Computed values

substitutional defect Fe_W in an unsupported 2H-WSe₂ sheet one monolayer thick by dielectric-dependent range-separated hybrid r²SCAN (remark: such values missed their lab check) → (+/0) defect level above the top of the valence band 0.47 eV, (+/0) defect level below the bottom of the conduction band 2.11 eV, charge-state transition energy E(+1/0) on the absolute vacuum scale -5.30 eV, (0/-) defect level above the top of the valence band 1.54 eV, (0/-) defect level below the bottom of the conduction band 1.04 eV, charge-state transition energy E(0/-1) on the absolute vacuum scale -4.23 eV
bare Cu(111), reaction [C5H4N]* + Ru(EtCp)2 → EtCp* + [C5H4N]Ru(EtCp)* (Ru(EtCp)2 = bis(ethylcyclopentadienyl)ruthenium) at a full inhibitor layer of pyridine (bound by pyridine → C5H4N* + ½ H2; 4.7 per nm²), 1.48 nm² cell, gas at 10 Pa by transition-state theory on optB88-vdW//r²SCAN+rVV10 (remark: not checked against measurements; from a constrained structure, not a true saddle; the final products' energy is unknown; with estimated vibrations) → log10(r_net / s⁻¹) per site at 150 °C, competing reactions neglected -64.2, log10(r_net / s⁻¹) per site at 250 °C, competing reactions neglected -52.0, log10(r_net / s⁻¹) per site at 350 °C, competing reactions neglected -43.7
InGaZnO₄ (amorphous, low density, 4.75 g/cm³), O atom (bonded to 3 Ga; 2.94 Å from the defect) at an O vacancy holding one H (charge +1; as H on metal; the missing O was bonded to 1 Ga and 2 Zn; nearest metals Ga at 1.8 Å, Zn at 2.1 Å, Zn at 2.8 Å, In at 3.1 Å and Ga at 3.7 Å) by LAK on r²SCAN geometries (remark: such values missed their lab check; a learned potential made the glass) → ¹⁷O quadrupole coupling C_Q (eQV_zz/h) 5.07 MHz
gaseous WCl4(OMe2), name: tetrachloro(dimethyl ether)tungsten by ωB97M-V//ωB97X-D3(BJ) (remark: not checked against measurements) → adiabatic ionization potential 7.60 eV
H₂ adsorbed on the (0001) face of ruthenium with an existing adlayer of 1.3 EtCp/nm², periodic surface cell of 1.59 square nanometres by rev-vdW-DF2 (remark: an adsorbed state may be short-lived) → d_min(H–Ru), adsorbate H to surface Ru 1.72 Å, r(H–H) within the adsorbate 0.95 Å
monoclinic Al7 B1 N8 (Cm), Mg interstitial defect (Mgᵢ), ordered alloy by HSE06 (remark: the guest may have taken a host atom's site; this charge state isn't settled) → d_min(Mg–N), q = -1 2.06 Å, d_min(Mg–N), q = -2 2.06 Å
methyl-terminated amorphous SiO₂ with residual OH (2.8 Si-CH₃ and 1.4 OH per nm²), a model of SiOCH, bis(cyclopentadienyl)ruthenium adsorbed on a full inhibitor layer of butylphosphonic acid (bound by BuPO3H2 + OH* → PC4H10O3* + H2O; 0.7 per nm²), 1.45 nm² periodic slab model by transition-state theory on rev-vdW-DF2//r²SCAN+rVV10 (remark: not checked against measurements; one patch of a glass that a learned potential made; the slab may have a lower form; with estimated vibrations) → Arrhenius E_des for intact molecular desorption at 250 °C 0.55 eV, log10 of the first-order rate constant for molecular desorption in s⁻¹ at 150 °C 9.7, log10 of the first-order rate constant for molecular desorption in s⁻¹ at 250 °C 11.0, log10 of the first-order rate constant for molecular desorption in s⁻¹ at 350 °C 11.8
ClF₃ adsorbate on a clean NiAl(110) substrate, coverage 1.08 per nm², reacted: split into Cl (on Al and Ni) and 3 × F (on Al), 3 Cl-F bonds opened by vdW-DF2 → d_min(F_ads-Al_surf) 1.68 Å